First-principles data

Calculations on the yttrium chromium iridium oxide YCrIrO$_6$ (P$\bar{3}$1c) with r2SCAN+U (remark: without LO-TO splitting) yield a highest optical phonon frequency at Γ of 717 cm-1.